Calculated properties

4H-SiC, silicon-site copper (Cu_{Si}), polytype 4H, site Si(h), charge state 0, 3 unpaired e⁻, defect conc. 1E20/cm³, avg. over directions; HSE06 (partly with r²SCAN force constants) + T-matrix and Boltzmann transport (remark: the same calculation in r2SCAN missed its lab check; leaves out scattering by the defect's spin or reorientation; from a small supercell, whose images affect the defect strongly); κ_L reduction at 300 K 57 %; defect-induced thermal resistivity at 300 K 2.8 m K/kW
the reaction cyclo[CH(SiCl)CHCHCHCH]* → cyclo[CH(Si)CHCHCHCH]* + Cl* on Si-terminated CoSi2(111); harmonic transition-state theory on optB88-vdW//rev-vdW-DF2 (remark: the same calculation in rev-vdW-DF2 missed its lab check on barriers); log10(k_f/s⁻¹) at 200 °C 7.3; log10(k_f/s⁻¹) at 300 °C 8.7; log10(k_f/s⁻¹) at 400 °C 9.6; 300 °C reverse rate constant per site at unit coverages, log10(k/s⁻¹) 8.8